Calculated properties

Within HISS, a Ge dangling bond bonded to two Si atoms and one Ge atom near the interface between SiO2 and fully relaxed Si0.5Ge0.5(001) (0.5 Å into the Si0.5Ge0.5 from interface 2, total charge +1, reaction: Ge-H → bare Ge + H in a nearby bond) (remark: one path at one site in one model; the products have a lower arrangement; the same calculation in HSE06 missed its lab check) is found to have a product-state energy relative to the isolated neutral passivated site and a hole at the top of the Si0.5Ge0.5 valence band of 1.89 eV.